r²SCAN run on CrB-type HfAl finished: plasma energy (a) = 6.5 eV, plasma energy (b) = 3.6 eV, plasma energy (c) = 3.8 eV
r²SCAN run on Ca2Cu6P5 in I4/mmm finished: highest phonon energy = 52 meV
r²SCAN run on Hf3O3N2 in Cmc21 (remark: without LO-TO splitting) finished: top optical phonon = 821 cm-1
r²SCAN run on Y4Al4O11 in P1 (remark: signs depend on the cell's orientation) finished: ions' part of the Pockels coefficient (r33) = 1.52 pm/V, ions' part of the Pockels coefficient (r23) = -0.72 pm/V, ions' part of the Pockels coefficient (r11) = 0.75 pm/V, ions' part of the Pockels coefficient (r61) = -0.32 pm/V, ions' part of the Pockels coefficient (r13) = -0.87 pm/V, ions' part of the Pockels coefficient (r51) = 0.77 pm/V
r²SCAN run on ZnMnGa4S8 in P-4, at a temperature of 600 K finished: lattice thermal conductivity (a) = 4.7 W/(m K), lattice thermal conductivity (b) = 4.7 W/(m K), lattice thermal conductivity (c) = 6.4 W/(m K)
r²SCAN run on GaAl(PO4)2 in C2 finished: vibrational free energy (50 K) = 98 meV/atom, vibrational free energy (100 K) = 96 meV/atom, vibrational free energy (200 K) = 88 meV/atom, vibrational free energy (298 K) = 74 meV/atom, vibrational free energy (600 K) = 1 meV/atom, vibrational free energy (1000 K) = -146 meV/atom
r²SCAN run on Y2PtN2 in I4/mmm finished: mean phonon frequency = 280 cm-1, Debye temperature of the mean phonon frequency = 537 K, widest phonon gap = 25 cm-1, zero point energy = 52.0 meV/atom, isochoric specific heat at 298 K = 0.260 J/(g K)
r²SCAN run on CaMg2MoN4 in Pmn21 finished: highest polar longitudinal frequency = 901 cm-1
r2SCAN+SOC run on AuGa5Te8 in C2, p-type conduction (remark: The undoped crystal's own electrons and holes change the coefficient by 10 μV/K or more up to 10¹⁸ per cm³ at 300 K, up to 10¹⁹ at 600 K and up to 10²⁰ at 900 K, and the second set's often at heavier doping and lower temperature too. Those values, of which some even have their sign reversed, hang on the gap, and on giving electrons and holes the same relaxation time. r2SCAN usually makes a gap too narrow. HSE06 gives these bands a gap of 0.44 eV) finished: highest power factor over relaxation time (with a coefficient of at least 100 microvolt per K, 300 K) = 7.1 ×10¹⁰ W/(m K² s)
r²SCAN run on half-Heusler DyNiBi (remark: signs depend on the cell's orientation) finished: electrons' part of the Pockels coefficient (r41) = 8.44 pm/V
HSE06 run on SmAsO4 in I41/amd, p-type conduction finished: Seebeck coefficient at 600 K (doping 1e+18 per cm³) = 844 μV/K, Seebeck coefficient at 600 K (doping 1e+19 per cm³) = 646 μV/K, Seebeck coefficient at 600 K (doping 1e+20 per cm³) = 448 μV/K, Seebeck coefficient at 600 K (doping 1e+21 per cm³) = 250 μV/K
r2SCAN+rVV10 run on CrV2S6 in P2/c, at a temperature of 600 K finished: median speed (heat carriers along the best direction) = 2.5 km/s, median lifetime (heat carriers along the best direction) = 5.3 ps
HSE06+SOC run on scheelite-type KIO4, conduction electrons finished: Seebeck coefficient at 300 K (doping 1e+18 per cm³) = -447 μV/K, Seebeck coefficient at 300 K (doping 1e+19 per cm³) = -253 μV/K, Seebeck coefficient at 300 K (doping 1e+20 per cm³) = -93 μV/K, Seebeck coefficient at 300 K (doping 1e+21 per cm³) = -23 μV/K
r2SCAN+SOC run on Rb2(N3)I in P4/mbm, conduction electrons finished: highest power factor over relaxation time (with a coefficient of at least 100 microvolt per K, 300 K) = 5.2 ×10¹⁰ W/(m K² s)
r²SCAN run on Sr6SnO8 in Fm-3m finished: specific heat at 300 K = 0.426 J/(g K)
r2SCAN+SOC run on Ba2Ca2Sb2O in I4/mmm (remark: The undoped crystal's own electrons and holes change the coefficient by 10 μV/K or more up to 10¹⁸ per cm³ at 600 K and up to 10¹⁹ at 900 K, and the second set's often at heavier doping and lower temperature too. Those values hang on the gap, and on giving electrons and holes the same relaxation time. r2SCAN usually makes a gap too narrow. HSE06 gives these bands a gap of 0.72 eV) finished: undoped Seebeck coefficient (a, 300 K) = -35 μV/K, undoped Seebeck coefficient (a, 600 K) = -28 μV/K, undoped Seebeck coefficient (a, 900 K) = -36 μV/K, undoped Seebeck coefficient (c, 300 K) = -385 μV/K, undoped Seebeck coefficient (c, 600 K) = -305 μV/K, undoped Seebeck coefficient (c, 900 K) = -242 μV/K
r²SCAN run on IrF3 in Fd-3m, at a temperature of 300 K finished: lattice thermal conductivity = 3.3 W/(m K), isotopically pure lattice thermal conductivity = 3.3 W/(m K), lattice thermal conductivity in 100 nm grains = 2.6 W/(m K), lattice thermal diffusivity = 1.7 mm²/s, isochoric heat capacity = 1.93 MJ/(m³ K), heat capacity weighted anharmonic linewidth percent of frequency = 3.1
r²SCAN run on Ga2(SeO3)3 in P63/m finished: rms displacement along one axis at 0 K (Ga) = 0.039 Å, rms displacement along one axis at 0 K (Se) = 0.039 Å, rms displacement along one axis at 0 K (O) = 0.058 Å
r²SCAN run on zinc-blende BeS in F-43m finished: highest phonon frequency = 674 cm-1, highest longitudinal phonon frequency at gamma = 674 cm-1, mean phonon frequency = 406 cm-1, Debye temperature of the mean phonon frequency = 778 K, widest phonon gap = 126 cm-1, zero point energy = 75.5 meV/atom
r2SCAN+rVV10 run on beta-In(IO3)3 finished: mean on site force constant (In) = 253 N/m, mean on site force constant (I) = 594 N/m, mean on site force constant (O) = 224 N/m
HSE06+SOC run on Zn(N3)2 in C2, p-type conduction finished: Seebeck coefficient at 600 K (doping 1e+18 per cm³) = 712 μV/K, Seebeck coefficient at 600 K (doping 1e+19 per cm³) = 514 μV/K, Seebeck coefficient at 600 K (doping 1e+20 per cm³) = 320 μV/K, Seebeck coefficient at 600 K (doping 1e+21 per cm³) = 153 μV/K
HSE06+SOC run on BaCaZnP2 in Cmc21, p-type conduction finished: Seebeck coefficient at 900 K (doping 1e+18 per cm³) = 651 μV/K, Seebeck coefficient at 900 K (doping 1e+19 per cm³) = 459 μV/K, Seebeck coefficient at 900 K (doping 1e+20 per cm³) = 266 μV/K, Seebeck coefficient at 900 K (doping 1e+21 per cm³) = 101 μV/K
r²SCAN run on α-PbO2-type SnO2, at a temperature of 600 K finished: frequency below which heat is carried in 100 nm grains (50%) = 108 cm-1, frequency below which heat is carried in 100 nm grains (90%) = 300 cm-1
r²SCAN run on BaAg2SiSeS3 in P1 finished: powder d = 6.31 pm/V, largest d with pump and harmonic polarised alike = 10.4 pm/V, Miller ratio = 0.057 pm/V